DFT results

- amorphous In-Ga-Zn oxide (In:Ga:Zn = 5:1:3), O atom (bonded to 3 In and 1 Zn; 3.67 Å from the defect) at interstitial H (charge -1; as a hydroxyl; nearest metals Zn at 2.4 Å, In at 2.6 Å, Zn at 2.6 Å, In at 2.7 Å and Zn at 2.9 Å): r2SCAN (remark: not checked against measurements; a learned potential made the glass; it may ionize in a larger cell; metals trap two of the electrons, and in HSE06 such forms are almost never as stable as charge +1; includes a lasting rearrangement of the glass; without the cell's charged background, about 0.2 eV higher per unit of positive charge; with the core hole its sign may differ) initial-state chemical shift of the O 1s binding energy from its mean in the defect-free film -0.49 eV, initial-state ΔBE(O 1s) vs. the same atom without the defect -0.12 eV
- tetragonal (P42/nmc) ZrO2 with La on 12.5% of the cation sites and compensating vacancies on 3.12% of the O sites, clamped to the polar phase's (111) plane at -2% biaxial strain, in its own lowest orientation, one quasi-random Zr28La4O62 cell: r2SCAN (remark: the same calculation in r2SCAN+rVV10 missed its lab check; the tetragonal cell is distorted, and is tetragonal only on average) mean static relative permittivity at constant strain 35.5, out-of-plane static permittivity at fixed strain, fourfold axis about 55° from the film normal 42.4, lowest principal static dielectric constant at constant strain 22.8, intermediate principal static dielectric constant (strain-clamped) 32.5, highest principal static relative permittivity at constant strain 51.1
- SiI3OCH3(a) → SiI2OCH3(a) + I(a) on the Si-terminated (10-12) face of TaSi2: harmonic transition-state theory on rev-vdW-DF2 (remark: this method missed its lab check on barriers; the surface itself rearranges) base-10 logarithm of the per-site reverse rate constant in s⁻¹ at 300 °C and unit coverages -4.4
- amorphous InGaZnO4 of low density (5.24 g/cm³), O atom (bonded to 2 Ga and 1 Zn; 2.94 Å from the defect) at an O vacancy holding one H (charge +1; as H on metal; the missing O was bonded to 2 Ga and 2 Zn; nearest metals Ga at 1.8 Å, Ga at 1.9 Å, Zn at 2.6 Å, Zn at 3.3 Å and Zn at 3.6 Å): r2SCAN (remark: such values missed their lab check; a learned potential made the glass) ¹⁷O quadrupolar coupling constant C_Q 5.13 MHz, electric-field-gradient (EFG) asymmetry η 0.70
- the gas-phase reaction CoCp(C2H4)2 + NH3 → Co(NH2)(C2H4)2 + CpH: CCSD(T)//PBE0-D3(BJ) (remark: not checked against measurements; a large T1 diagnostic) reaction enthalpy ΔHr at T = 298 K 194.9 kJ/mol
- wurtzite ZnO in P63mc, #186, diffusion of the Ti_Zn-v_Zn complex, path: the lowest for long-range travel within one plane, charge 0: r2SCAN (remark: not checked against measurements) migration energy 1.48 eV
- porous organosilicate glass (SiCOH) with two methyl groups to three Si (modelled as Si27C18O45H54), reaction Si-CH3 + H2O → Si-OH + CH4 of one molecule with one Si-CH3 bond, at one 1.84 Å bond picked as typical, with the attacked Si bonded to 3 O and 1 C, and the leaving C to 3 H and 1 Si at angles of 111°, 111° and 112° to the bond: rev-vdW-DF2 on r²SCAN+rVV10 geometries (remark: barely checked against measurements; the glass is a bond-switching model; probably about 0.2 eV too low, to judge by coupled cluster on molecules) reaction barrier measured from the free molecule and the empty glass 1.83 eV, activation barrier ΔE‡ referenced to the molecule's most stable precursor state at the bond 1.93 eV
- free-standing (001) slab of polar orthorhombic (Pca21) ZrO2 with 2 cation layers, polar along c, 1 F⁻_ads (positive face) and 1 F_O (negative face) per 27 Å² surface cell, polarity labels refer to the as-cut slab: r²SCAN+rVV10 (remark: not checked against measurements; the film left that phase as it relaxed, and what it became depends on the search) avg. cation Bader charge, cation layer no. 1 from positive polar face 2.62 e, avg. cation Bader charge, cation layer no. 2 from positive polar face 2.64 e
- clean (-111) surface of monoclinic HfO2, ordered monolayer of the phosphonic acid C2H7O3P (R-PO(OH)2 → RPO3H* + H*, R = ethyl, H* on a surface anion): optB88-vdW on rev-vdW-DF2 geometries (remark: not checked against measurements; a small difference, which magnifies errors; at one density or more, a proton has passed between the heads, so the equation gives their average form; at one density or more, protons moved, so the layer isn't quite the equation's product) ΔE per added molecule (2.29 → 4.58 molecules/nm², ΔE < 0 favorable) -2.2 eV
- amorphous SiO2 with 4.1 OH per nm², C atom (in C2H2; bonded to H and C, and to O of the surface) of reacted C2H2 (inserted into a surface Si-O bond), coverage 0.69 per nm²: r²SCAN ΔSCF on r²SCAN+rVV10 geometries (remark: not checked against measurements; one small patch, and a learned potential made the glass; the surface is metastable, as it has a lower form; other products may be lower) C 1s core-electron binding energy shift (ΔCEBE) from the C with bonded neighbours H and C in C2H2 vapour 1.19 eV, initial-state part of the C 1s shift (relative to C bonded to H and C in gaseous C2H2) 2.78 eV, final-state (screening) part of the C 1s shift (relative to C bonded to H and C in gaseous C2H2) -1.59 eV
- interstitial O near the interface of SiO2 on Si(001) under 1.5% biaxial compression, 8.1 Å into the Si from interface 1, bonded to 2 Si at charge 0: HISS (remark: one site in one model; shallow levels aren't counted) equilibrium charge state for any Fermi level position in the Si gap 0.00 e
- gas-phase dissociative ionization e⁻ + GaCl2(OMe) → GaCl2 + OCH3⁺ (rearranged) + 2 e⁻: r²SCAN-D4//ωB97X-D3(BJ) (remark: not checked against measurements) thermodynamic threshold energy at 0 K 10.84 eV